Computed values

[WC] CoCuAl (space group I4mm), (110) surface, 6.0 Å film: E_vac − E_F = 4.68 eV